Computed values

* NNiSiY, (100) thin film, thickness t ≈ 7 Å (ordered-cell indices), Co substitution at the outermost Ni sites: HSE electron work function 3.54 eV
* As5GaIn4 [I-4, tetragonal]: MACE-MPA-0 (machine-learned potential) lowest zone-center optical phonon frequency (negative if imaginary) 61.88 cm-1
* MgNi3 [P63/mmc], (0001) surface, 4.1 Å film: GGA-PBEsol specific surface energy 1.69 J/m^2
* Hf3ZrV4C6N2 [Pm]: GGA-PBEsol cell volume per atom 10.3 Å³/atom
* AgCa2Se4Y [P2/m, monoclinic], P replacing Se (next to 2 Ag, 3 Ca and 1 Y), sublattice concentration 1/16: r²SCAN total spin magnetic moment of the cell 1 μB, largest atomic spin magnetic moment 0.267 μB
* L12 TaIr3 [Pm-3m], Cd substituting for Ta, 1 in 8: DFT-LDA density of states within about 0.4 eV of the Fermi energy 0.559 states/eV per atom
* CaMgSbI [R-3m], sheet, 1 layer: r2SCAN+D3(BJ)-ATM+SOC EA 3.54 eV
* AsMgRu [P-62m, hexagonal], neutral Ru vacancy, 54-site supercell: DFT-LDA density of states within about 0.4 eV of the Fermi energy 0.516 states/eV per atom
* AlHf3N [Cmcm, orthorhombic]: rev-vdW-DF2 density of states within about 0.4 eV of the Fermi energy 0.494 states/eV per atom
* Ca3Hf4O12Sr [Pm, monoclinic], In replacing Ca (site 2 of 3), sublattice concentration 1/6: r²SCAN total spin magnetic moment of the cell 1 μB, largest atomic spin magnetic moment 0.232 μB
* SiTe, Al replacing Si in a sheet, sublattice concentration 1/18: r²SCAN (remark: doubtful) energy of substitution -0.71 eV
* AlHLiO5P [P-1, triclinic], Si replacing Al (site 1 of 2), sublattice concentration 1/4: GGA-PBEsol energy of substitution 5.24 eV
* Cs2F6NaW [Fm-3m, cubic], neutral F vacancy, 30-site supercell: r2SCAN+D3(BJ) (remark: doubtful: the average over energy may be far from the value at the Fermi level itself, and can even change the other way) density of states within about 0.4 eV of the Fermi energy 0.802 states/eV per atom
* Al3Fe4Mn [P4/mmm, tetragonal], Cd replacing Al (8-fold site), sublattice concentration 1/12: GGA-PBEsol energy of substitution 2.83 eV
* CrMnNb2(110) surface [Fm-3m, cubic], film thickness 4.3 Å: GGA-PBEsol electron work function 4.48 eV
* Al2Co2Ge [P-3m1, trigonal], neutral Co self-interstitial, 30-site supercell: DFT-LDA density of states within about 0.4 eV of the Fermi energy 0.538 states/eV per atom
* Cl6NaRb2Rh(10-10) surface [P-3m1, trigonal], film thickness 12.0 Å: HSE EA 2.86 eV
* CuAu-ordered AlCuSe2 [P-4m2, tetragonal]: r2SCAN+D3(BJ) cell length a 3.862 Å, c lattice constant 5.656 Å
* Sb3Se4 [R-3m, rhombohedral], neutral Sb vacancy (site 1 of 2), in the selenium-rich limit, using a cell of 49 atoms: DFT-LDA (remark: doubtful: it includes the strain energy of another functional's geometry) defect formation energy -1.01 eV
* Ca2IrZn6 [P-3m1, trigonal]: r2SCAN+SOC E_f -0.33 eV atom⁻¹
* 2H-CSi [P6_3mc, hexagonal], Rh replacing Si, sublattice concentration 1/36: r2SCAN+D3(BJ)-ATM (remark: doubtful) total spin magnetic moment of the cell 1 μB, largest atomic spin magnetic moment 0.354 μB
* K4P2Pt [R-3m, rhombohedral], neutral antisite Pt on the P sublattice, 28-site supercell: r²SCAN density of states within about 0.4 eV of the Fermi energy 0.712 states/eV per atom
* Mg2Ga2Al3 [C2/m], (100) surface, 9.5 Å film: HSE calculated bandgap 0.00 eV
* F6Na3Sc(001) surface [P2_1/c, monoclinic], film thickness 4.1 Å: r²SCAN EA 0.81 eV